Al₂TiLaO₆ in No. 123
functional: SCAN
mean density of states in a window of roughly ±0.2 eV centred on EF: 0.128 states/eV per atom
degree of spin polarisation around EF: 100 %
maximum spin magnetic moment on a single atom: 1.026 Bohr magnetons

Pd₃Cr in No. 139, -0.8% biaxial strain in the (001) plane
functional: DFT-r2SCAN
mean density of states in a window of roughly ±0.2 eV centred on EF: 1.240 states/eV per atom
degree of spin polarisation around EF: 66.01 %
maximum spin magnetic moment on a single atom: 3.513 Bohr magnetons

AlCuPt in No. 74, at 10 GPa
functional: DFT-PBEsol
mean density of states in a window of roughly ±0.2 eV centred on EF: 0.361 states/eV per atom

InZn₂La in No. 63
functional: DFT-r2SCAN
mean density of states in a window of roughly ±0.2 eV centred on EF: 0.334 states/eV per atom

Cu₃Ni₄ in No. 139, -0.75% biaxial strain in the (001) plane
functional: DFT-r2SCAN
mean density of states in a window of roughly ±0.2 eV centred on EF: 0.915 states/eV per atom
degree of spin polarisation around EF: -63.06 %
maximum spin magnetic moment on a single atom: 0.637 Bohr magnetons
strain energy: 0.706 meV per atom
direction-averaged in-plane stress σip (positive for tension): -1.554 GPa

Cu₂YbLiP₂ in No. 164
functional: DFT-r2SCAN
remark: doubtful: two programs disagree under PBEsol
mean density of states in a window of roughly ±0.2 eV centred on EF: 1.041 states/eV per atom

Al₂Ir₂FeMnNb₂ in No. 115, +1.5% biaxial strain in the (001) plane
functional: DFT-PBEsol
mean density of states in a window of roughly ±0.2 eV centred on EF: 0.297 states/eV per atom
degree of spin polarisation around EF: 64.57 %
maximum spin magnetic moment on a single atom: 1.258 Bohr magnetons
strain energy: 6.120 meV per atom
direction-averaged in-plane stress σip (positive for tension): 4.781 GPa

Ta₃SiC in No. 63
functional: optB88-vdW
mean density of states in a window of roughly ±0.2 eV centred on EF: 0.420 states/eV per atom

Zn₃Cr in No. 139
functional: HISS
mean density of states in a window of roughly ±0.2 eV centred on EF: 0.313 states/eV per atom
degree of spin polarisation around EF: -9.61 %
maximum spin magnetic moment on a single atom: 4.058 Bohr magnetons

PbZnH₆ in No. 166, on the lattice of NiPbH6
functional: vdW-DF-cx
mean density of states in a window of roughly ±0.2 eV centred on EF: 0.180 states/eV per atom

CrHf₂N in No. 194
functional: DFT-HSE06
remark: not the ground state
mean density of states in a window of roughly ±0.2 eV centred on EF: 0.418 states/eV per atom
degree of spin polarisation around EF: 7.93 %
maximum spin magnetic moment on a single atom: 3.508 Bohr magnetons

Ti6In2N in P-3m1, at 3 GPa
functional: DFT-PBEsol
mean density of states in a window of roughly ±0.2 eV centred on EF: 1.184 states/eV per atom

Pb₄SiGe₃ in No. 25, on the lattice of Sn4SiGe3
functional: SOGGA
mean density of states in a window of roughly ±0.2 eV centred on EF: 0.233 states/eV per atom

CuPtWNb in No. 25, at 8 GPa
functional: r²SCAN+D3(BJ)-ATM
mean density of states in a window of roughly ±0.2 eV centred on EF: 0.624 states/eV per atom
⟨vF⟩: 4.229 10⁵ m/s

Hf3PdCoCuAl3 in P-6
functional: LAK
mean density of states in a window of roughly ±0.2 eV centred on EF: 0.327 states/eV per atom

MgLaIrGe2 in I-4m2, +1.2% uniaxial strain along [001]
functional: HSEsol
mean density of states in a window of roughly ±0.2 eV centred on EF: 0.306 states/eV per atom
strain energy: 1.435 meV per atom
stress along the uniaxial loading direction (positive for tension): 1.921 GPa

PdCaS₂O in No. 63, on the lattice of SrPdS2O
functional: DFT-HSE06
mean density of states in a window of roughly ±0.2 eV centred on EF: 0.308 states/eV per atom

MnB4 in Pnnm, -0.75% uniaxial strain along [001]
functional: v2-sregTM
mean density of states in a window of roughly ±0.2 eV centred on EF: 0.140 states/eV per atom
degree of spin polarisation around EF: -23.95 %
maximum spin magnetic moment on a single atom: 0.613 Bohr magnetons

Cr5Mn in Cmmm
functional: DFT-r2SCAN
remark: doubtful
mean density of states in a window of roughly ±0.2 eV centred on EF: 0.505 states/eV per atom
degree of spin polarisation around EF: 44.49 %
maximum spin magnetic moment on a single atom: 2.530 Bohr magnetons

PdPt₅Ta₄ in No. 123, +1.5% uniaxial strain along [100]
functional: MS-PBEl
mean density of states in a window of roughly ±0.2 eV centred on EF: 0.644 states/eV per atom

In₄Sc₂Ca in No. 139
functional: r²SCAN+rVV10
mean density of states in a window of roughly ±0.2 eV centred on EF: 0.738 states/eV per atom

CuV₂ in No. 69, +1.6% biaxial strain in the (001) plane
functional: SG4
mean density of states in a window of roughly ±0.2 eV centred on EF: 0.867 states/eV per atom
⟨vF⟩: 3.215 10⁵ m/s
strain energy: 4.903 meV per atom
direction-averaged in-plane stress σip (positive for tension): 3.911 GPa

SnCuRuSc in No. 216, on the lattice of ScCoCuSn
functional: DFT-r2SCAN
mean density of states in a window of roughly ±0.2 eV centred on EF: 0.610 states/eV per atom
⟨vF⟩: 4.628 10⁵ m/s
GH: 51.28 GPa
E_VRH: 141.3 GPa
elastic tensor component C11: 223.6 GPa
elastic tensor component C12: 177.6 GPa

AgTi₃ in No. 221
functional: BLYP
mean density of states in a window of roughly ±0.2 eV centred on EF: 1.895 states/eV per atom
⟨vF⟩: 1.658 10⁵ m/s

TaHf₂S₂Se₄ in No. 8
functional: r²SCAN+D3(BJ)
mean density of states in a window of roughly ±0.2 eV centred on EF: 0.304 states/eV per atom

MoW₂Si₂ in No. 127
functional: DFT (LDA)
remark: doubtful
mean density of states in a window of roughly ±0.2 eV centred on EF: 0.502 states/eV per atom

HfTa4C3N in Cm, +1% uniaxial strain along [100], other dimensions held
functional: TPSS
mean density of states in a window of roughly ±0.2 eV centred on EF: 0.434 states/eV per atom

MoHfN₂ in No. 187
functional: DFT-PBEsol
mean density of states in a window of roughly ±0.2 eV centred on EF: 0.374 states/eV per atom

Ti2Ni4SnGa in P4/mmm
functional: DFT-HSE06
remark: doubtful: the k-mesh, or the interpolation on it, may be too coarse
mean density of states in a window of roughly ±0.2 eV centred on EF: 0.581 states/eV per atom

PbPd6Bi in P4/mmm
functional: DFT-r2SCAN
remark: doubtful: the k-mesh, or the interpolation on it, may be too coarse
mean density of states in a window of roughly ±0.2 eV centred on EF: 0.481 states/eV per atom

MnTi₂Se₃S₃ in No. 8
functional: r²SCAN+rVV10
mean density of states in a window of roughly ±0.2 eV centred on EF: 0.166 states/eV per atom
degree of spin polarisation around EF: 60.45 %
maximum spin magnetic moment on a single atom: 3.271 Bohr magnetons

CdTa₂ in No. 69
functional: WC
mean density of states in a window of roughly ±0.2 eV centred on EF: 0.714 states/eV per atom
⟨vF⟩: 4.474 10⁵ m/s